First-principles data

| crystal | symmetry | system | method | remark | result |
|---|---|---|---|---|---|
| diamond cubic elemental silicon | Fd3̄m | interstitial Cr complexed with substitutional Al (Crᵢ–Al_Si), charge 0, spin 5/2, about C3v symmetry, nucleus: Si with 4 Si at 2.32 to 2.36 Å, 4.83 Å from the atom with the most spin, mean of 3 alike | HSE | - | site spin magnetisation (Voronoi-cell integration) 0.011 electrons; spin-up minus spin-down s occupation in the atom's PAW sphere 0.003 electrons; d-orbital spin population in the atom's PAW sphere 0.002 electrons |
| 4H-carborundum | - | missing Si atom complexed with a F dopant on a C site (V_Si–F_C), 4H polytype, charge +2, spin 3/2, on the hexagonal site of Si and the quasi-cubic site of C, about Cs symmetry, nucleus: Si with 4 C at 1.84 to 1.89 Å, 1.84 Å from the atom with the most spin | r²SCAN on HSE06 geometries | a state with opposed spins is lower; not HSE06's ground state | site spin magnetisation (Voronoi-cell integration) 0.009 electrons |